1. Ni_Ti defect at a depth of 4.5 Å in Si-terminated C49-TiSi2(021), axes a < c < b, Ni relaxes off the site: rev-vdW-DF2 (remark: the real surface would probably be partly covered by its own adatoms) height of Ni relative to the top atomic plane of the clean surface -3.70 Å, displacement Δr of Ni from its nominal lattice site 0.80 Å, Ni–Si NN distance 2.29 Å, Bader effective charge of Ni -0.49 e, maximum displacement of the host atoms 0.32 Å
2. Ni in place of one Mo atom 0.7 Å below the Mo(111) surface: rev-vdW-DF2 height of Ni relative to the top atomic plane of the clean surface -1.04 Å, displacement Δr of Ni from its nominal lattice site 0.31 Å, Ni–Mo NN distance 2.43 Å, Bader effective charge of Ni -0.58 e, maximum displacement of the host atoms 0.11 Å
3. single Ni-for-Si substitution 3.4 Å under the mixed Si–Ti termination of TiSi(210), setting with a > c > b: rev-vdW-DF2 height of Ni relative to the top atomic plane of the clean surface -3.37 Å, displacement Δr of Ni from its nominal lattice site 0.06 Å, Ni–Si NN distance 2.27 Å, Ni–Ti NN distance 2.46 Å, Bader effective charge of Ni -1.33 e, maximum displacement of the host atoms 0.09 Å
4. single Ni-for-Si substitution 2.6 Å under the mixed Si–Ti termination of Ti5Si3(0001): rev-vdW-DF2 height of Ni relative to the top atomic plane of the clean surface -2.57 Å, displacement Δr of Ni from its nominal lattice site 0.10 Å, Ni–Ti NN distance 2.40 Å, Ni–Si NN distance 2.82 Å, Bader effective charge of Ni -1.43 e, maximum displacement of the host atoms 0.25 Å
5. Ni-for-Ti substitution at one site 0.2 Å below the TiN(100) surface: rev-vdW-DF2 (remark: run without spin, though it may be magnetic) height of Ni relative to the top atomic plane of the clean surface -0.13 Å, displacement Δr of Ni from its nominal lattice site 0.51 Å, Ni–N NN distance 1.90 Å, Ni–Ti NN distance 2.49 Å, Bader effective charge of Ni 0.52 e, maximum displacement of the host atoms 0.13 Å